amorphous In-Ga-Zn-O (In:Ga:Zn = 4:2:3), O atom (bonded to 2 In and 1 Zn at 1.89 to 2.05 Å) (the lower in coupling of 2 such), defect-free, quenched sample 3 by HSE06 on r²SCAN geometries (remark: such values missed their lab check; a learned potential made the glass) -> nuclear quadrupole coupling constant C_Q of ¹⁷O -5.61 MHz